crystal, theory, shortest bond from adsorbate Ru to surface Al [Å], shortest bond from adsorbate Ru to surface Ru [Å], shortest bond from adsorbate C to surface Al [Å], longest Ru-C bond length within the adsorbate [Å], longest C-C bond length within the adsorbate [Å]
Ru(cyclo[CCHCHCHCH]) adsorbed on Al-terminated RuAl(100), rev-vdW-DF2, 2.42, 2.89, 2.02, 2.26, 1.46